Computed values

crystal & space group & theory & remark & Ag$_{6}$Al–Pd$_{6}$Al mixing energy (R$\bar{3}$ endmembers as reference) [meV/atom] \\
\hline
Ag$_{2}$Pd$_{4}$Al & P1, triclinic & WC & doubtful: it includes the strain energy of another functional's geometry & -35.93 \\